monoclinic ZnPt$_{3}$Ti$_{2}$ (C2/m), (100) surface plane, 8.2 Å thick layer by DFT-r2SCAN → specific surface energy 1.9 J/m^2
orthorhombic InCuS$_{2}$ (Pnma), (100) surface plane, 12.8 Å thick layer by r²SCAN+D3(BJ) (remark: doubtful: it includes the strain energy of another functional's geometry) → specific surface energy 0.6 J/m^2
LiLuTe2 (R-3m), (11-20) surface, 10.5 Å film by mBEEF (remark: doubtful: it includes the strain energy of another functional's geometry) → specific surface energy 0.6 J/m^2
NiTaO4 (I41md), (100) surface, 9.8 Å film by MACE-MPA-0 (machine-learned potential) → specific surface energy 0.7 J/m^2
NiSi (Pmmn), (110) surface, 8.8 Å film by DFT-r2SCAN → specific surface energy 1.0 J/m^2
tetragonal MnTa$_{4}$ (I4/m), (110) surface plane, 15.3 Å thick layer by DFT-r2SCAN → specific surface energy 2.9 J/m^2
tetragonal InCuAg$_{4}$ (P4/mmm), (110) surface plane, 6.3 Å thick layer by DFT-HSE06 (remark: doubtful: it includes the strain energy of another functional's geometry) → specific surface energy 0.8 J/m^2
orthorhombic Al$_{5}$Zn$_{2}$Sr (Immm), (100) surface plane, 10.4 Å thick layer by r²SCAN+D4 → specific surface energy 0.9 J/m^2
orthorhombic Co$_{5}$MoTi$_{6}$ (Immm), (001) surface plane, 18.8 Å thick layer by MACE-MPA-0 (machine-learned potential) → specific surface energy 2.1 J/m^2
tetragonal CuMgCa (P4/nmm), (100) surface plane, 4.2 Å thick layer by r²SCAN+D3(BJ) → specific surface energy 0.9 J/m^2
trigonal NiSn$_{2}$F$_{6}$ (P-3), (10-10) surface plane, 20.3 Å thick layer by DFT-PBEsol → specific surface energy 0.2 J/m^2
monoclinic ordered PbS$_{0.75}$Se$_{0.25}$ (P2$_{1}$/m), (010) surface plane, 4.2 Å thick layer by DFT-HSE06 → specific surface energy 0.2 J/m^2
tetragonal NiNb (P4/mmm), (110) surface plane, 7.6 Å thick layer by DFT-r2SCAN → specific surface energy 2.4 J/m^2
cubic AgAuYCa (F-43m), (110) surface plane, 10.1 Å thick layer by DFT-r2SCAN → specific surface energy 0.9 J/m^2
tetragonal AgYCa$_{2}$ (P4mm), (110) surface plane, 12.9 Å thick layer by DFT-PBEsol → specific surface energy 0.7 J/m^2
tetragonal ordered AlP$_{0.8}$Sb$_{0.2}$ (I-4), (100) surface plane, 13.3 Å thick layer by DFT-r2SCAN → specific surface energy 1.5 J/m^2
Au2TbSi2 (100) (I4/mmm), d_slab = 6.4 Å by PET-OMat-S (machine-learned potential) → specific surface energy 1.1 J/m^2
monoclinic Cu$_{2}$RuY$_{8}$ (C2/m), (100) surface plane, 8.1 Å thick layer by SG4 (remark: doubtful: it includes the strain energy of another functional's geometry) → specific surface energy 1.3 J/m^2
MgZr3Pt2PdAl2 (Amm2), (110) surface, 3.5 Å film by DFT-r2SCAN → specific surface energy 1.8 J/m^2
tetragonal Ga$_{2}$NiRhSr (I-4m2), (100) surface plane, 4.1 Å thick layer by DFT-r2SCAN → specific surface energy 1.2 J/m^2
tetragonal Al$_{4}$ScY$_{3}$ (P4/mmm), (110) surface plane, 7.4 Å thick layer by HSEsol (remark: doubtful: it includes the strain energy of another functional's geometry) → specific surface energy 1.4 J/m^2
TaNbC2 (I41/amd), (101) surface, 11.9 Å film by OFR2 (remark: doubtful: it includes the strain energy of another functional's geometry) → specific surface energy 2.4 J/m^2
trigonal IrCdRbCl$_{6}$ (P312), (11-20) surface plane, 13.0 Å thick layer by DFT (LDA) (remark: doubtful: it includes the strain energy of another functional's geometry) → specific surface energy 0.5 J/m^2
rhombohedral Bi$_{2}$AuSb (R-3m), (11-20) surface plane, 10.7 Å thick layer by DFT-HSE06 (remark: doubtful: it includes the strain energy of another functional's geometry) → specific surface energy 0.4 J/m^2
Na6MgSn2 (C2/m), (001) surface, 9.2 Å film by DFT-r2SCAN → specific surface energy 0.3 J/m^2
tetragonal TaHfGe (P4/nmm), (001) surface plane, 22.2 Å thick layer by DFT-HSE06 (remark: doubtful: it includes the strain energy of another functional's geometry) → specific surface energy 2.3 J/m^2
monoclinic Zr$_{5}$YN$_{6}$ (C2/m), (010) surface plane, 4.9 Å thick layer by PET-OMat-S (machine-learned potential) → specific surface energy 2.7 J/m^2
hexagonal PbTe (P6$_{3}$/mmc), (11-20) surface plane, 11.2 Å thick layer by PET-OMat-S (machine-learned potential) → specific surface energy 0.3 J/m^2
trigonal AlInPSb (P3m1), (11-20) surface plane, 10.6 Å thick layer by PBEsol+D3(BJ) (remark: doubtful: it includes the strain energy of another functional's geometry) → specific surface energy 0.7 J/m^2
CoAgAl2 (P-3m1), (10-10) surface, 9.8 Å film by DFT-PBEsol → specific surface energy 1.1 J/m^2
ScPd6Ga2 (C2/m), (010) surface, 4.5 Å film by PET-OMat-S (machine-learned potential) → specific surface energy 1.0 J/m^2
Sr2PdAl (R3m), (11-20) surface, 17.4 Å film by PET-OMat-S (machine-learned potential) → specific surface energy 0.5 J/m^2